DFT results

Formula	Symmetry	Theory	Calculated bandgap energy [eV]
Ba2KO	Cmme	HSE06	0.0
NaCrTiO4	Imma	HSE06	3.4
Ru5FeHf6	Immm	r²SCAN	0.0
K2Cd2Te2S	C2/m	HSE06	2.4
FrYZnPo3	Cmcm	r²SCAN+rVV10	1.2
U3CoCs2O12	R-3m	HSE06	2.3
Pt12Mg3Y	P4/mmm	r²SCAN	0.0
CuRbCl3	C2/c	HSE06	2.8
Fr3Co2F7	I4/mmm	HSE06	5.1
ZnMgNI	Pnma	HSE06	3.6
PaLa3Sr2N6	C2/m	r²SCAN	1.0
C10H10O12Zn2	P21/c	HSE06	4.3